Calculated properties

Calculations on interstitial H in amorphous In-Ge oxide (In:Ge = 5:1) (charge -1, as a hydroxyl whose O is bonded to In at 2.15 Å, In at 2.19 Å, In at 2.28 Å, with the next O 1.62 Å from H) with r²SCAN (remark: a learned potential made the glass; this method's wavenumbers just missed their lab check) yield an ω(O-H), harmonic stretch of 2874 1/cm, an O-H bond length of 1.006 Å and a net atomic charge of H from Bader analysis of 0.62 e.